First-principles data

According to DFT-r2SCAN, Ca2Ir2GaGe3 [Cm] has a states at the Fermi level per eV per atom of its element (Ca 3d) of 0.28, a states at the Fermi level per eV per atom of its element (Ir 5d) of 0.42, a states at the Fermi level per eV per atom of its element (Ga 4s) of 0.041, a states at the Fermi level per eV per atom of its element (Ga 4p) of 0.29, a states at the Fermi level per eV per atom of its element (Ge 4s) of 0.036 and a states at the Fermi level per eV per atom of its element (Ge 4p) of 0.32. According to r²SCAN+rVV10, C16H14BrCuN2O [P-1] has an electron mass (at 19° from [101]) of 3.1 m_e, an electron mass (at 23° from a) of 4.7 m_e and an electron mass (at 19° from the normal to the ac plane) of 26 m_e. According to DFT-r2SCAN, Rh4PdAl5 [P4/mmm] has a reflectance (450 nm) of 38 %, a reflectance (550 nm) of 47 %, a reflectance (633 nm) of 53 % and a reflectance (650 nm) of 54 %. At the r²SCAN+rVV10 level, Y3Ag3ZrTe8 [R-3m] shows a computed band gap of 0.58 eV. According to DFT-r2SCAN, Ca2Cu3AuGe4 [P-4m2] has a resistivity times mean free path along worst axis of 16.2 ×10⁻¹⁶ Ω m². According to DFT-r2SCAN, Ta3V2W3 [Immm] (remark: metallic, and in good metals electrons carry most of the heat) has a bulk over shear modulus of 2.58, a longitudinal sound speed of 4.69 km/s, a transverse sound speed of 2.37 km/s, a mean sound speed of 2.66 km/s, a Debye temperature of 314 K and a minimum lattice thermal conductivity of 0.82 W/(m K). According to DFT-r2SCAN, CaGa [Cmcm] has a resistivity times mean free path along worst axis of 39.8 ×10⁻¹⁶ Ω m². At the DFT-r2SCAN level, YIr2Ga2 [I4/mmm] shows an absorption of a small sphere in water (400 to 700 nm) of 18 μm²/μm³ and an absorption of a small sphere in water (700 to 1350 nm) of 6.8 μm²/μm³.